Calculated properties

Au3CuS2 (space group I41/amd) by PET-MAD-S 1.6 (machine-learned potential) => G_VRH 10.99 GPa, modulus of elasticity (Hill average) 30.92 GPa, Hill-averaged Poisson ratio 0.406, isotropic aggregate VP 2.659 km/s, S-wave velocity of the polycrystalline material 1.056 km/s, Debye temperature (elastic) 130.8 K